Formula & Symmetry & Case & Method & Remark & Result \\
\hline
rhombohedral ordered AlP0.5Sb0.5 & No. 160 & (10-10)-plane biaxial strain: -1.5% & DFT (LDA) & without LO-TO splitting & top zone-centre optical mode 436 cm^-1 \\
monoclinic ordered Sn0.6Ge0.1Si0.3 & No. 8 & - & SevenNet-0 (machine-learned potential) & - & Hill shear modulus 15.19 GPa; VRH-averaged elastic modulus E 41.42 GPa; isotropic Poisson ratio (VRH) 0.363; empirically predicted hardness HV 2.294 GPa; polycrystalline longitudinal elastic wave velocity vl 3.804 km s⁻¹; transverse elastic wave velocity in the polycrystal 1.765 km s⁻¹ \\
rhombohedral Sc2YAl2N5 & No. 166 & - & DFT-PBEsol & - & hole effective mass mh* harmonically averaged over directions 0.434 mₑ \\
CaHfNi2C2 & P-4m2 & -1% biaxial strain in the (001) plane & AM05 & - & volume per atom 13.8 Å³/atom \\
hexagonal CdSe & No. 194 & - & DFT (LDA) & - & electronic DOS in a window of about ±0.2 eV centered on the Fermi energy 0.019 states/eV per atom; energy difference ΔE with respect to the wurtzite phase 27.22 meV/atom \\
trigonal ZrTe2 & No. 164 & (0001)-plane biaxial strain: +3% & DFT (LDA) & - & volume per atom 29.8 Å³/atom \\
hexagonal YAg2Al3 & No. 191 & lattice fixed to that of YNi2Al3 & DFT (LDA) & - & electronic DOS in a window of about ±0.4 eV centered on the Fermi energy 0.369 states/eV per atom \\
tetragonal HfSiSe & No. 129 & (001)-plane biaxial strain: -1% & PET-OMat-S (machine-learned potential) & doubtful: it relaxed to a cell whose proportions differ from the given one's by over 8%; without LO-TO splitting & top zone-centre optical mode 330 cm^-1 \\